Ag8Al3 (C2/m) / DFT (PBEsol) / bulk modulus B 119 GPa
ordered Na<sub>0.5</sub>Li<sub>0.5</sub>TaS<sub>2</sub> (P-3m1, No. 164) / SevenNet-0 (machine-learned potential) / bulk modulus B 79 GPa
ordered Ba<sub>0.5</sub>Sr<sub>1.5</sub>PdAg<sub>3</sub>Ga<sub>4</sub> (Fmm2, No. 42) / PET-MAD-S 1.6 (machine-learned potential) / bulk modulus B 61 GPa
CdMg<sub>5</sub>SSe<sub>5</sub> (P31m, No. 157) / DFT (PBEsol) / bulk modulus B 50 GPa
InGa4PSb4 (R3m) / PET-OMat-S (machine-learned potential) / bulk modulus B 45 GPa
ordered SrHf<sub>0.5</sub>Zr<sub>0.5</sub>O<sub>3</sub> (P4/m, No. 83) / SevenNet-0 (machine-learned potential) / bulk modulus B 152 GPa
CFeMgNi<sub>2</sub> (P4/mmm, No. 123) / SevenNet-l3i5 (machine-learned potential) / bulk modulus B 149 GPa
Al<sub>3</sub>Y<sub>3</sub>Zn<sub>2</sub> (Cmcm, No. 63) / DFT (PBEsol) / bulk modulus B 75 GPa
Au<sub>4</sub>BiSbSr<sub>4</sub> (P4/m, No. 83) / PET-MAD-S 1.6 (machine-learned potential) / bulk modulus B 44 GPa
ordered CsBa<sub>0.5</sub>Sr<sub>0.5</sub>TeF (P4mm, No. 99) / DFT-LDA / bulk modulus B 34 GPa
GeO<sub>4</sub>Ti (I4<sub>1</sub>/a, No. 88) / HSE06 hybrid DFT / bulk modulus B 207 GPa
Fe3PdNi6 (P21/m) / PET-OMat-S (machine-learned potential) / bulk modulus B 173 GPa
ordered Zn<sub>0.5</sub>Hg<sub>0.5</sub>GeP<sub>1.5</sub>As<sub>0.5</sub> (P1, No. 1) / SevenNet-l3i5+D3(BJ) (machine-learned potential) / bulk modulus B 73 GPa
Ba<sub>2</sub>Br<sub>2</sub>CN<sub>2</sub> (C2/m, No. 12) / r2SCAN meta-GGA / bulk modulus B 36 GPa
Nb<sub>3</sub>S (Pm-3n, No. 223) / PET-OMAD-S (machine-learned potential) / bulk modulus B 161 GPa
Al3GaS2Se4 (P1) / DFT (PBEsol) (remark: doubtful: it relaxed to a cell whose proportions differ from the given one's by over 8%) / bulk modulus B 32 GPa